Simulation summary

According to r2SCAN+SOC, a neutral antimony monovacancy (V_Sb) (next to 1 Al and 3 Ga) in Al2Ga2AsSb3 (space group P3m1, no. 156) (32-atom cell, from the pure elements) (remark: doubtful: it includes the strain energy of another functional's geometry) has a ΔE_f of 3.23 eV. At the PBEsol level, neutral antisite gallium on the palladium sublattice (Ga_Pd) in Ga6PdBa (space group P4/mmm, no. 123) (32-atom cell, from the pure elements) shows a ΔE_f of 1.22 eV. According to vdW-DF-cx, a neutral Ge vacancy (site 1 of 2) in GeC (space group P2/m) (32-atom cell, Ge-rich) (remark: doubtful: it includes the strain energy of another functional's geometry) has a ΔE_f of 2.84 eV. According to r2SCAN+D3(BJ)-ATM, neutral antisite niobium on the tungsten sublattice (Nb_W) (next to 4 Mo, 2 Nb and 2 W) in Mo2W3Nb3 (space group Immm, no. 71) (32-atom cell, from the pure elements) has a ΔE_f of -0.01 eV. According to r2SCAN, a neutral H interstitial in CuGa5O8 (space group F-43m) (28-atom cell, from the pure elements) has a ΔE_f of 1.42 eV. According to r2SCAN, a neutral iron monovacancy (V_Fe) (next to 6 Co and 6 Fe) in PtCo2Fe2 (space group R3m, no. 160) (35-atom cell, from the pure elements) has a ΔE_f of 1.97 eV. According to HSE06, a neutral Sn-on-Nb antisite (14-fold site) in Nb6FeSn2 (space group P31m) (27-atom cell, from the pure elements) (remark: doubtful: it includes the strain energy of another functional's geometry) has a ΔE_f of 0.40 eV. At the TM level, a neutral sulfur monovacancy (V_S) (site 1 of 6) in Zn5Cd2S6Se (space group R3m, no. 160) (42-atom cell, from the pure elements) (remark: doubtful: it includes the strain energy of another functional's geometry) shows a ΔE_f of 3.76 eV.